ordered BiSbSe<sub>0.5</sub>S<sub>0.5</sub>Te<sub>2</sub>, V<sub>Te</sub>[0] (site 4 of 4) in a sheet, 20-atom supercell / r2SCAN+D3(BJ) (remark: doubtful) / electron affinity 5.06 eV